Computed values

crystal & symmetry & system & method & result \\
\hline
IrRhZnSn & - & (110) film, about 9 Å thick, with Ru for the outermost Ir & GGA-PBEsol & calculated band gap 0.0 eV \\
HfPd3Ga2 & P-3m1 & neutral Pd vacancy (next to 7 Ga, 1 Hf and 6 Pd), 36-atom cell & r²SCAN+SOC & density of states within about 0.4 eV of the Fermi level 0.421 states/eV per atom \\
In$_{3}$NiPd & P-3m1 & - & GGA-PBEsol & bulk modulus 110 GPa \\
B$_{3}$GaN$_{2}$P$_{2}$ & Cm & Zn at the Ga position (3-fold site), substitution level 1/4 & HSE06+D3(BJ) & density of states within about 0.4 eV of the Fermi level 0.022 states/eV per atom \\